With HSE06 hybrid DFT, we obtain for the (001) AlCsSe<sub>2</sub> surface [#15] (5.5 Å thin film) a surface energy of 0.38 J/m². Calculations on the (010) N<sub>3</sub>WY surface [#12] (5.3 Å thin film) with r2SCAN+SOC yield a surface energy of 1.62 J/m².